Compound & Space group & Functional & Result \\
\hline
EuSnP (europium tin phosphide) & P4/nmm & r2SCAN+rVV10 & orbital-resolved DOS at EF for Eu 5d (eV⁻¹ per Eu atom) 0.15; orbital-resolved DOS at EF for Eu 4f (eV⁻¹ per Eu atom) 1.08; orbital-resolved DOS at EF for Sn 5s (eV⁻¹ per Sn atom) 0.047; orbital-resolved DOS at EF for Sn 5p (eV⁻¹ per Sn atom) 0.25; orbital-resolved DOS at EF for P 3p (eV⁻¹ per P atom) 0.19 \\
chalcopyrite ZnGeN2 & - & r²SCAN & zinc electric field gradient (Vzz) 2.72 ×10²¹ V/m²; Zn quadrupolar asymmetry parameter ηQ 0.00; Zn quadrupolar coupling constant CQ (absolute value) 8.04 MHz; highest-frequency Zn NQR line 2.41 MHz; germanium electric field gradient (Vzz) -1.44 ×10²¹ V/m²; Ge quadrupolar asymmetry parameter ηQ 0.00 \\
Ba4NTe2 & I4/mmm & r2SCAN+rVV10 & K0 35 GPa \\
Ta2V4Ge3N3 & C2/c & r²SCAN & ⟨q_Bader⟩(Ta) 1.59 e; ⟨q_Bader⟩(V) 1.22 e; ⟨q_Bader⟩(Ge) -0.90 e; ⟨q_Bader⟩(N) -1.80 e \\